* a-InGaZnO₄ (low density, 5.53 g/cc), In atom (neighbours O at 2.04, 2.06, 2.13, 2.20 and 2.23 Å; nearest metal Ga at 2.86 Å; 3.81 Å from the defect) at an O vacancy (charge +1; the missing O was bonded to 2 In and 2 Ga; nearest metals Ga at 1.9 Å, In at 2.1 Å, Ga at 2.5 Å, In at 2.6 Å and Ga at 3.4 Å): LAK on r2SCAN geometries (remark: a learned potential made the glass; this form is never the stable one in HSE06) s contribution to the local spin moment in the PAW sphere 0.001 electrons, on-site p spin magnetisation within the PAW radius 0.000 electrons, n_d↑ − n_d↓ in the atom's PAW sphere 0.000 electrons